Simulation summary

| formula | symmetry | functional | net magnetic moment [μB per atom] |
|---|---|---|---|
| Ni3Ga3Al | Ia-3d | r²SCAN | 0.0 |